First-principles data

With PET-OMat-S (machine-learned potential), we obtain for ordered Hf<sub>0.5</sub>Zr<sub>1.5</sub>N<sub>2</sub>Se (#8) a shear modulus (VRH average) of 81.29 GPa, a Young's modulus (Voigt–Reuss–Hill average) of 204.9 GPa, a maximum zone-centre phonon frequency ω<sub>max</sub> of the modelled cell of 649.8 1/cm, a mixing energy relative to Hf<sub>2</sub>N<sub>2</sub>Se and Zr<sub>2</sub>N<sub>2</sub>Se in the P-3m1 structure of 0.300 meV per atom, a ν<sub>H</sub> of 0.261 and a polycrystalline P-wave velocity of 5.910 km/s.